ThPtIn (P-62m): theory against experiment

Lattice constant a
- calculated, DFT (r2SCAN): 7.592 Å
- expt.: 7.535 Å (Fe2P type, along a)

Lattice constant c
- calculated, DFT (r2SCAN): 4.196 Å
- expt.: 4.166 Å (Fe2P type, along c)